{"compound": "O vacancy with 2 N in place of 2 O beside it near the interface of amorphous Al2O3 on β-Ga2O3(-201)", "system": "β-Ga2O3, 1.1 Å from interface 1", "method": "DFT-r2SCAN", "remark": "one site in one model; the defect moves or rebonds away from this site; includes a wider rearrangement of the stack; the same calculation in HSE06 missed its lab check", "(+1/0) charge-state transition level above the valence-band edge of β-Ga2O3 [eV]": 1.70}
{"compound": "monoclinic ZrO2", "space_group": "P21/c", "system": "Fe on Zr's site, charge -2, spin 2, about C1 symmetry, nucleus: O with 2 Zr at 1.99 to 2.07 Å and 1 Fe at 2.11 Å, 2.11 Å from the atom with the most spin", "method": "DFT-HSE06", "isotropic part of the ¹⁷O hyperfine tensor [MHz]": -9.61, "A_dip(¹⁷O) (A∥ = A_iso + 2A_dip) [MHz]": -1.42, "nuclear quadrupole coupling constant of ¹⁷O [MHz]": -1.01, "η_EFG": 0.28, "N↑ − N↓ in the atom's Voronoi cell [electrons]": 0.035, "local s-channel spin population (PAW-sphere projection) [electrons]": 0.004}